ωB97X-D3(BJ) run on gaseous AgCl(PH3)⁺, doublet, cation of: chloro(phosphine)silver finished: d(Ag–Cl) = 2.413 Å, d(Ag–P) = 2.385 Å, Cl–Ag–P interatomic angle = 180 °